DFT results

Task: estimate the PBEsol ΔSCF on r²SCAN+rVV10 geometries result for a surface C atom (bonded to 3 H, and to Cl of the adsorbate; 1.5 Å above the adsorbate-free surface's top heavy atom) beside reacted Cl2 (split into CH3Cl (with CH3 from the slab, with no bond to the surface) and Cl (on Si)) on (101)-oriented α-cristobalite SiO2 with 4.9 × 10¹⁴ surface Si-CH3 groups/cm² (areal coverage of 0.61 per square nanometer) (remark: its lab check passed, but had no case like this; other products may be lower).
Answer: C 1s BE (vs. E_vac of the adsorbate-free surface, one-point calibration to experiment) 291.11 eV